Calculations on the (100) surface of VCoB2 in I-4m2 (7.4 Å film) with r2SCAN yield a DOS near E_F (about ±0.2 eV) of 0.619 states/eV per atom. With r2SCAN, we obtain for the (0001) surface of Li3Ga2 in R-3m (4.6 Å film) a DOS near E_F (about ±0.2 eV) of 0.511 states/eV per atom.